DFT results

Formula	Space group	System	Method	Remark	Result
alpha-Al2O3	-	Zr-Zr pair (Zr_Al–Zr_Al), in its lowest form at each charge	DD-r2SCAN	the spin is unsure; not checked against measurements	lowest principal value of the force dipole tensor at defect charge q = 0 (positive when it dilates the crystal) 29.3 eV; intermediate eigenvalue of the elastic dipole tensor in charge state 0 (positive for lattice expansion) 45.9 eV; largest principal value of the elastic dipole tensor in charge state 0 (positive for lattice expansion) 45.9 eV
argutite (GeO2)	-	interstitial Pd atom (Pd_i), in the lowest form on its migration path	DFT-r2SCAN	a rival form or path lies close; not checked against measurements	lowest principal value of the force dipole tensor at defect charge q = 0 (positive when it dilates the crystal) 26.8 eV; intermediate eigenvalue of the elastic dipole tensor in charge state 0 (positive for lattice expansion) 28.4 eV; largest principal value of the elastic dipole tensor in charge state 0 (positive for lattice expansion) 38.7 eV
Si-I	-	Na-Pt pair (Na_i–Pt_Si), in its lowest form at each charge	DFT-HSE06	the spin is unsure	lowest principal value of the force dipole tensor at defect charge q = 0 (positive when it dilates the crystal) 1.1 eV; intermediate eigenvalue of the elastic dipole tensor in charge state 0 (positive for lattice expansion) 8.0 eV; largest principal value of the elastic dipole tensor in charge state 0 (positive for lattice expansion) 14.2 eV
rhombohedral LaAlO3	R-3c	vacancy-S pair (V_O–S_O), in the lowest form on its migration path	DFT-HSE06	rough, as the host's stress is far from linear; a rival form or path lies close; not checked against measurements	lowest eigenvalue of the elastic dipole tensor in charge state +2, with the Fermi level at the VBM (positive for lattice expansion) 14.5 eV; elastic dipole P_mid (intermediate eigenvalue, positive for outward expansion of the crystal), charge +2, EF = VBM 20.2 eV; largest principal value of the elastic dipole tensor in charge state +2 with the Fermi level at the VBM (positive for lattice expansion) 27.7 eV
monoclinic HfO2	-	Y-Ta pair (Y_Hf–Ta_Hf), in its lowest form at each charge	DFT-HSE06	not checked against measurements	lowest principal value of the force dipole tensor at defect charge q = 0 (positive when it dilates the crystal) 1.8 eV; intermediate eigenvalue of the elastic dipole tensor in charge state 0 (positive for lattice expansion) 4.0 eV; largest principal value of the elastic dipole tensor in charge state 0 (positive for lattice expansion) 7.1 eV
zinc-blende GaAs	F-43m	Fe on Ga's site, in its lowest form at each charge	DFT-r2SCAN	-	lowest eigenvalue of the elastic dipole tensor in charge state -1, with the Fermi level at the VBM (positive for lattice expansion) -0.9 eV; elastic dipole P_mid (intermediate eigenvalue, positive for outward expansion of the crystal), charge -1, EF = VBM -0.9 eV; largest principal value of the elastic dipole tensor in charge state -1 with the Fermi level at the VBM (positive for lattice expansion) 0.2 eV
wurtzite GaN	P63mc	F on N's site next to S on N's site, in its lowest form at each charge	DD-r2SCAN	not checked against measurements	lowest eigenvalue of the elastic dipole tensor in charge state +1, with the Fermi level at the VBM (positive for lattice expansion) 15.0 eV; elastic dipole P_mid (intermediate eigenvalue, positive for outward expansion of the crystal), charge +1, EF = VBM 24.1 eV; largest principal value of the elastic dipole tensor in charge state +1 with the Fermi level at the VBM (positive for lattice expansion) 31.6 eV
monoclinic ZrO2	P21/c	interstitial Pt atom (Pt_i), in the lowest form on its migration path	DFT-r2SCAN	a rival form or path lies close; not checked against measurements	lowest eigenvalue of the elastic dipole tensor in charge state +2, with the Fermi level at the VBM (positive for lattice expansion) 7.5 eV; elastic dipole P_mid (intermediate eigenvalue, positive for outward expansion of the crystal), charge +2, EF = VBM 16.4 eV; largest principal value of the elastic dipole tensor in charge state +2 with the Fermi level at the VBM (positive for lattice expansion) 18.6 eV
Ge-I	-	S-vacancy complex (V_Ge–S_Ge), in its lowest form at each charge	DFT-r2SCAN	-	lowest eigenvalue of the elastic dipole tensor in charge state +1, with the Fermi level at the VBM (positive for lattice expansion) -16.3 eV; elastic dipole P_mid (intermediate eigenvalue, positive for outward expansion of the crystal), charge +1, EF = VBM -7.2 eV; largest principal value of the elastic dipole tensor in charge state +1 with the Fermi level at the VBM (positive for lattice expansion) 4.1 eV
MgO	Fm-3m	B on Mg's site next to Li on Mg's site, in its lowest form at each charge	DD-r2SCAN	the supercell may bias an open shell's anisotropy; not checked against measurements	lowest eigenvalue of the elastic dipole tensor in charge state -1, with the Fermi level at the VBM (positive for lattice expansion) -3.6 eV; elastic dipole P_mid (intermediate eigenvalue, positive for outward expansion of the crystal), charge -1, EF = VBM -1.4 eV; largest principal value of the elastic dipole tensor in charge state -1 with the Fermi level at the VBM (positive for lattice expansion) 8.2 eV
rutile SnO2	-	substitutional Mo on the Sn site (Mo_Sn), in its lowest form at each charge	DFT-r2SCAN	the supercell may bias an open shell's anisotropy; not checked against measurements	lowest eigenvalue of the elastic dipole tensor in charge state +1, with the Fermi level at the VBM (positive for lattice expansion) -6.8 eV; elastic dipole P_mid (intermediate eigenvalue, positive for outward expansion of the crystal), charge +1, EF = VBM -4.4 eV; largest principal value of the elastic dipole tensor in charge state +1 with the Fermi level at the VBM (positive for lattice expansion) -3.4 eV
ZrSiO4	I41/amd	P-P pair (P_Si–P_Si), in its lowest form at each charge	DD-r2SCAN	the pair may not be bound; not checked against measurements	lowest eigenvalue of the elastic dipole tensor in charge state +2, with the Fermi level at the VBM (positive for lattice expansion) -10.9 eV; elastic dipole P_mid (intermediate eigenvalue, positive for outward expansion of the crystal), charge +2, EF = VBM -2.5 eV; largest principal value of the elastic dipole tensor in charge state +2 with the Fermi level at the VBM (positive for lattice expansion) -2.3 eV
hafnon (HfSiO4)	-	Ti-P pair (Ti_Hf–P_Si), in its lowest form at each charge	DFT-r2SCAN	the supercell may bias an open shell's anisotropy; not checked against measurements	lowest principal value of the force dipole tensor at defect charge q = 0 (positive when it dilates the crystal) -8.1 eV; intermediate eigenvalue of the elastic dipole tensor in charge state 0 (positive for lattice expansion) -3.7 eV; largest principal value of the elastic dipole tensor in charge state 0 (positive for lattice expansion) -3.4 eV
ordered Hf0.5Zr0.5O2	Pc	Mg-C pair (Mg_Hf–C_O), an ordered alloy, in its lowest form at each charge	DFT-r2SCAN	not checked against measurements	lowest eigenvalue of the elastic dipole tensor in charge state -2, with the Fermi level at the VBM (positive for lattice expansion) -3.7 eV; elastic dipole P_mid (intermediate eigenvalue, positive for outward expansion of the crystal), charge -2, EF = VBM 15.4 eV; largest principal value of the elastic dipole tensor in charge state -2 with the Fermi level at the VBM (positive for lattice expansion) 19.6 eV